monoclinic BaSi3P2S4 [P2_1] by r²SCAN+rVV10 → magnetic moment per atom 0.00 Bohr magnetons per atom
Cs2CrO4 [P21/m] by r2SCAN → magnetic moment per atom 0.00 Bohr magnetons per atom
AlMoCl6 [P-31m] by r²SCAN+rVV10 → formation energy per atom -1.56 eV per atom
La4Mn3O12 [I4/m] by PBEsol → volume per atom 11.6 Å³/atom
Ra(N3)2 [C2/m] by r2SCAN → theoretical density 3.92 g/cc, crystal binding energy relative to isolated atoms 4.49 eV per atom
cubic trisodium orthovanadate [I-43m] by r2SCAN → formation energy per atom -2.26 eV per atom [experiment: Na3VO4 (phase not stated): formation enthalpy -2.275 eV/atom (298 K)]
monoclinic RuNaO2 [C2/m] by r2SCAN → theoretical density 6.02 g/cc, energy relative to competing phases 62 meV/atom, crystal binding energy relative to isolated atoms 4.57 eV per atom
monoclinic aluminium tetraoxycarbide [Cc] by HSE06 → computed direct band gap 5.07 eV
rhombohedral GdKO2 [R-3m] by PBE → elastic shear modulus 45 GPa, modulus of elasticity 113 GPa
cubic TcVF6 [Fm-3m] by r²SCAN+U → theoretical density 3.49 g/cc
orthorhombic NaK5S3 [Imm2] by HSEsol → computed E_gap 3.28 eV
rhombohedral BaMnTe2O6 [R-3] by r²SCAN+U → theoretical density 5.32 g/cc, energy relative to competing phases 253 meV/atom